{"formula": "C12H10Cl2N2Zn", "sg": "P-1, #2", "xc": "r2SCAN+rVV10", "C11 [GPa]": 17.4, "C12 [GPa]": 11.5, "C13 [GPa]": 11.4, "C22 [GPa]": 25.4, "C23 [GPa]": 11.8, "C33 [GPa]": 19.5}
{"formula": "H3SI", "sg": "R3m, #160", "xc": "r2SCAN shifted to the HSE06 gap with spin–orbit coupling", "direct absorption edge (α = 1 μm⁻¹) [eV]": 4.63, "calculated E_onset − E_g [eV]": 0.18, "direct absorption edge (α = 10 μm⁻¹) [eV]": 4.75, "absorption coefficient at 589 nm from direct transitions [per μm]": 0.00, "limiting efficiency of a 0.5-micrometre-thick solar cell based on the direct absorption spectrum [%]": 0.0}